Relaxed structures from a DFT study of an O vacancy near the interface of amorphous La2O3 on amorphous SiO2

They can include metastable forms and reference structures, such as a clean host or a free molecule. Learned potentials proposed many of the starting structures, and made any amorphous part.

A periodic cell (La72O247Si70), relaxed in HSE06:
389
Lattice="11 11 0 -11 11 0 0 0 26.0342" pbc="T T T"
La 4.915 10.459 0.046
Si 1.373 14.935 0.043
O 4.505 16.847 -0.002
Si 1.37 3.817 0.113
La -6.077 10.477 0.077
O -5.284 8.14 0.264
O 0.998 8.139 0.314
O 5.659 8.109 0.267
O 0.966 19.243 0.298
La 1.361 11.905 0.428
O 7.425 10.741 0.579
O -3.552 10.838 0.578
La -9.643 11.807 0.563
La -2.276 2.978 0.793
O -0.998 11.458 0.809
La -2.235 14.046 0.776
O 2.735 14.389 0.814
O 0.117 3.191 0.919
O 2.732 3.288 0.901
La -0.669 6.442 0.889
O 9.985 11.374 0.865
O 0.135 14.302 0.868
La -0.638 17.501 0.889
O 3.031 10.49 1.045
O -7.948 10.415 1.154
La 2.825 6.95 1.389
La 2.838 18.221 1.42
O -4.828 14.295 1.552
O 6.005 14.358 1.589
O -2.184 4.918 2.209
O -2.163 15.978 2.236
O -5.551 10.697 2.374
O 5.373 10.662 2.418
O -1.567 8.144 2.485
La 7.192 9.013 2.514
La -3.73 9.051 2.504
O -1.561 19.281 2.526
O 0.908 6.15 2.599
O 0.971 17.255 2.558
La -4.502 5.406 2.806
O 8.505 13.012 2.842
La -4.493 16.324 2.816
O 4.122 5.624 2.946
O 1.323 11.908 2.866
O -2.326 13.079 2.871
O 4.14 16.837 2.939
O -9.68 11.873 3.075
O 2.959 8.272 3.301
La 10.018 10.994 3.325
La -0.852 11.095 3.269
La 2.729 15.024 3.259
La 2.749 3.765 3.398
O -8.141 8.416 3.411
La 3.131 10.548 3.399
La -4.556 12.573 3.356
La 6.267 12.639 3.41
La -7.717 10.667 3.565
O -4.584 7.54 4.049
O 6.372 7.455 4.052
La -1.419 3.857 4.229
La 0.026 7.485 4.217
O -6.762 13.229 4.174
O 3.808 13.297 4.249
La 0.018 18.5 4.248
O -2.988 10.363 4.336
La -1.404 14.864 4.283
O 7.865 10.219 4.397
O -4.104 4.104 4.541
O -4.047 14.996 4.555
O 0.389 9.716 4.727
O 0.989 14.836 4.781
O 0.958 3.643 4.862
O -0.979 1.629 5.027
La 3.992 7.092 4.953
La -7.014 7.201 4.99
O 0.064 20.692 4.964
O -0.68 12.635 5.057
O 3.546 4.85 5.621
O -1.034 5.733 5.647
La 1.556 12.695 5.569
O 3.555 15.979 5.628
O -1.146 16.816 5.643
O 6.291 12.495 5.697
La 1.125 1.483 5.824
O 3.02 10.716 5.935
O 1.749 7.321 6.012
O 1.709 18.338 6.026
La 7.35 8.516 6.104
La -3.813 8.671 6.079
O -8.227 10.755 6.071
La -5.685 14.513 6.161
La 5.291 14.531 6.201
La -2.313 11.891 6.48
La 8.377 11.966 6.46
La 1.36 5.117 6.754
La 1.435 16.158 6.779
O 5.191 8.142 6.865
La 1.307 9.46 6.919
O -5.848 8.048 6.997
La 1.185 20.372 7.07
O -2.259 14.025 7.504
O -2.34 3.054 7.573
O 7.283 10.294 7.642
O -0.586 10.778 7.646
O 1.411 2.792 7.737
La -2.3 5.576 7.747
La -6.281 10.486 7.733
O -3.704 10.452 7.672
La 4.788 10.535 7.691
O 10.516 11.106 7.721
O 1.481 13.761 7.666
O -2.503 7.842 7.841
La -2.262 16.587 7.784
O -2.27 18.883 7.864
O -4.751 15.881 8.021
O -4.791 4.87 8.095
O -6.036 13.01 8.121
O 4.951 12.989 8.271
O -0.158 5.253 8.589
O 2.729 9.907 8.642
O -0.122 16.247 8.604
O -8.269 9.64 8.681
O 2.865 5.41 8.811
O 2.864 16.405 8.843
La 4.784 6.784 9.037
La -6.19 6.798 9.063
La -0.507 2.839 9.192
La -1.846 9.637 9.177
La 9.229 9.799 9.181
La -3.987 13.823 9.166
La -0.453 13.892 9.196
La 6.964 13.908 9.261
La -7.874 13.968 9.311
La 3.135 13.952 9.358
O 5.106 9.139 9.814
O -5.845 9.149 9.859
O 8.849 12.335 10.048
O -2.083 12.363 10.004
O -2.473 4.473 10.128
O -2.461 15.433 10.077
La 1.108 6.09 10.42
La 1.163 17.106 10.441
O -0.075 8.383 10.512
O 0.01 19.521 10.503
O 1.126 3.67 10.695
O 1.136 14.693 10.721
O -8.371 12.208 10.809
La -8.148 9.793 10.888
La 2.888 9.838 10.855
O 2.625 12.227 10.886
O -4.883 6.573 11.147
O 6.11 6.564 11.066
O 3.168 7.25 11.104
O 3.165 18.259 11.159
O 8.435 9.816 11.425
O -2.568 9.823 11.452
O -4.509 13.367 11.49
O -6.861 14.782 11.464
O 4.15 14.791 11.511
O 6.491 13.371 11.573
La -4.665 8.843 11.736
La 6.343 8.829 11.678
La -2.995 5.33 12.107
La -3.01 16.312 12.054
La -2.463 12.146 12.177
La 8.5 12.145 12.229
Si -5.639 14.144 12.337
O 4.849 10.531 12.433
Si 5.359 14.155 12.405
La 1.986 2.566 12.5
O -6.208 10.504 12.467
O -0.334 6.219 12.649
La 1.99 13.592 12.552
O -0.313 17.257 12.631
La -0.755 19.734 12.634
La 4.221 6.066 12.744
La -0.761 8.712 12.652
La 4.248 17.078 12.789
O 0.017 1.472 13.021
O 1.534 9.682 13.025
O 0.014 12.476 12.987
O -9.48 9.71 13.051
O -5.014 15.416 13.106
O -2.184 3.365 13.247
O 1.95 5.013 13.206
O -2.182 14.376 13.219
O 5.984 15.421 13.178
O 1.953 16.035 13.218
O -6.409 13.072 13.337
O -2.836 18.551 13.331
O -2.82 7.559 13.385
O 4.578 13.075 13.387
Si -6.301 11.479 13.719
Si 4.723 11.471 13.712
Si 0.575 5.586 13.832
Si 0.576 16.618 13.827
O -5.32 7.661 13.919
O 5.668 7.657 13.854
O -1.504 10.704 13.966
O 9.49 10.696 13.979
Si -0.417 0.782 14.431
Si -0.409 11.79 14.404
Si -8.982 10.201 14.49
Si 2.026 10.178 14.466
O -7.721 11.241 14.473
O 3.312 11.181 14.459
Si -3.87 7.727 14.617
Si 7.114 7.714 14.565
O -4.959 11.34 14.646
O 6.069 11.338 14.64
Si -1.556 3.485 14.717
O -0.244 4.459 14.677
Si -1.556 14.494 14.691
O -0.262 15.493 14.657
O 0.95 6.794 14.913
O 0.953 17.822 14.913
O -10.167 11.069 15.216
O 0.855 11.082 15.172
O -1.086 2.028 15.289
O -8.486 8.893 15.329
O 2.484 8.875 15.332
O 7.328 9.134 15.341
O -1.061 13.046 15.259
O 3.524 6.341 15.405
O -3.656 9.159 15.368
O 3.526 17.354 15.422
O -2.709 4.116 15.691
Si 2.224 7.343 15.733
O -2.719 15.096 15.672
O -3.587 17.584 15.695
Si 2.231 18.366 15.733
O -3.564 6.609 15.759
Si -4.305 10.524 15.895
Si 6.707 10.506 15.889
O -5.346 15.753 16.17
O 5.666 15.779 16.207
Si -3.735 5.146 16.395
Si -3.75 16.132 16.359
Si 4.244 5.409 16.583
Si 4.251 16.433 16.606
O -3.193 11.422 16.658
O 7.828 11.38 16.67
O -5.513 10.22 16.925
O 5.491 10.215 16.914
O 3.131 4.294 16.959
O 3.14 15.317 16.981
O 2.1 7.324 17.35
O 2.094 18.359 17.348
O 1.009 2.851 17.749
O 0.982 13.91 17.73
O 4.494 6.408 17.83
O 4.488 17.442 17.847
O -3.367 5.146 17.988
Si 8.314 12.136 18.011
Si -2.702 12.16 18.003
O -3.387 16.159 17.952
O -1.079 1.312 18.125
O -1.095 12.352 18.087
Si 2.409 3.522 18.183
O -3.422 13.597 18.187
O 7.608 13.582 18.175
Si 2.397 14.535 18.185
Si 3.348 7.417 18.395
Si 3.336 18.45 18.4
O -7.08 8.926 18.548
O 3.926 8.897 18.525
Si -5.792 9.876 18.468
Si 5.202 9.865 18.454
O -7.548 13.383 18.642
O 3.408 13.355 18.611
Si -0.236 13.558 18.744
Si -0.212 2.523 18.767
O -1.197 3.808 18.911
Si -2.816 3.921 18.894
O -1.227 14.835 18.91
Si -2.847 14.948 18.883
O 6.526 9.144 19.09
O -4.47 9.15 19.103
O -6.133 11.235 19.277
O 4.837 11.218 19.265
O -3.116 11.335 19.313
O 7.866 11.333 19.326
O 1.984 4.526 19.39
O 1.993 15.518 19.416
O 2.893 6.915 19.833
Si -7.198 12.314 19.798
Si 3.774 12.305 19.78
O 2.856 17.942 19.827
Si -3.366 9.925 20.011
Si 7.626 9.912 20.007
O 0.395 2.161 20.235
O -1.923 9.217 20.232
O 9.076 9.212 20.217
O 0.374 13.166 20.199
O -8.535 11.545 20.275
O 2.442 11.544 20.283
O -3.313 4.029 20.428
O -3.358 15.079 20.41
Si 2.517 5.521 20.541
Si 2.539 16.538 20.541
O -6.568 13.167 21.023
O 4.416 13.188 20.98
O 3.828 4.802 21.133
Si -9.858 12.002 21.1
Si 1.112 12.021 21.087
O 3.898 15.853 21.074
O 0.369 8.226 21.191
O 0.058 10.815 21.195
O 0.353 19.2 21.185
O 0.092 21.791 21.164
Si -0.717 9.413 21.32
Si -0.713 20.408 21.3
O -4.102 10.193 21.414
O 6.883 10.161 21.409
O 1.49 5.943 21.729
Si 4.427 14.549 21.846
O 1.533 16.946 21.753
Si -6.589 14.521 21.9
Si -3.512 3.818 22.011
Si -3.533 14.84 21.992
Si 1.366 7.496 22.241
O -8.105 8.119 22.221
O 2.893 8.092 22.226
Si 1.375 18.506 22.237
O -5.107 14.884 22.374
O 5.908 14.853 22.362
O -9.318 12.519 22.539
O 1.641 12.579 22.512
O -2.973 13.393 22.49
O 8.045 13.384 22.548
O -1.43 20.424 22.734
O -2.849 5.028 22.833
O -1.43 9.37 22.754
O -2.838 16.022 22.824
Si -4.659 10.124 22.892
Si 6.346 10.086 22.894
O -6.213 9.719 23.045
O 4.794 9.682 23.07
O -7.455 14.28 23.247
O 3.52 14.361 23.171
Si -7.1 8.412 23.432
Si 3.897 8.374 23.44
O 6.419 11.535 23.606
O -4.593 11.575 23.6
O 0.858 7.777 23.744
O 7.207 9.015 23.736
O -3.808 9.055 23.747
O 0.859 18.831 23.729
O -6.073 7.237 23.817
O 4.914 7.188 23.817
Si -8.507 13.132 23.813
Si 2.474 13.227 23.75
Si -3.42 12.684 23.891
Si 7.572 12.653 23.929
Si -2.207 19.709 23.926
Si -2.233 8.716 23.962
O -1.949 18.138 23.985
O -2.023 7.138 24.092
Si -2.712 5.68 24.307
Si -2.662 16.706 24.277
O -2.171 11.894 24.57
O 8.817 11.877 24.634
O 1.396 2.914 24.73
O 1.383 14.032 24.657
O -7.931 8.736 24.797
O 3.07 8.699 24.803
O 0.973 10.33 24.773
O -9.999 10.4 24.757
O -7.586 12.289 24.839
O 3.376 12.362 24.767
Si 1.371 8.821 24.95
O -3.995 13.737 24.937
Si 1.367 19.881 24.921
O -4.167 5.946 25.014
O 6.966 13.684 24.98
O -4.086 17.03 25.007
O -1.819 4.886 25.34
Si 5.535 6.84 25.302
Si -5.486 6.87 25.312
O 9.24 9.312 25.348
O -1.77 15.934 25.328
O -1.78 9.35 25.368
La 4.861 14.576 25.721
La -6.116 14.476 25.763
Si 8.864 10.805 25.906
Si -2.128 10.867 25.875
O 1.365 16.509 25.929
O 1.371 5.389 25.972
O 4.584 5.747 26.01
